GFN1-xTB (tight binding) gives Li3Ti8O16 [P-4m2] (+3% uniaxial strain along [001], other dimensions held) a density of states within about 0.4 eV of the Fermi level of 0.453 states/eV per atom, an energy relative to the unstrained cell of 3.815 meV/atom and a uniaxial stress, positive in tension of 4.574 GPa.

DFT-PBE gives Sb [R-3m] (initialized in the P21/m phase) (remark: doubtful) a density of states within about 0.4 eV of the Fermi level of 0.468 states/eV per atom.

DFT-r2SCAN predicts that VSi5C6 [P-4m2] (under uniaxial strain of +2.25% in the [001] direction) has a density of states within about 0.4 eV of the Fermi level of 0.209 states/eV per atom.

PBE+D3(BJ) gives Bi2S [P-3m1] a density of states within about 0.4 eV of the Fermi level of 0.363 states/eV per atom.

PBE+D3(BJ) predicts that SrAl3Ga [Cmme] has a density of states within about 0.4 eV of the Fermi level of 0.255 states/eV per atom.

MS2 gives Be12Ti [I4/mmm] a density of states within about 0.4 eV of the Fermi level of 0.211 states/eV per atom.

DFT-PBEsol predicts that TaO2 [Pa-3] has a density of states within about 0.4 eV of the Fermi level of 0.735 states/eV per atom.

PBE+D3(BJ) gives Mo2VReS8 [P-6m2] a density of states within about 0.4 eV of the Fermi level of 0.360 states/eV per atom and a largest spin moment on one atom of 0.569 μB.

DFT-PBE predicts that NiAsSe [P213] (at 16 GPa) has a density of states within about 0.4 eV of the Fermi level of 0.446 states/eV per atom.

DFT-PBE predicts that ZrB12 [Fm-3m] has a density of states within about 0.4 eV of the Fermi level of 0.100 states/eV per atom.

DFT-PBE predicts that Pt3Ni5Si4 [P3m1] (+2.25% equibiaxial strain in (10-10)) has a density of states within about 0.4 eV of the Fermi level of 0.415 states/eV per atom.

rVV10 predicts that W3ReS8 [P-6m2] (at 4.5 GPa) has a density of states within about 0.4 eV of the Fermi level of 0.253 states/eV per atom.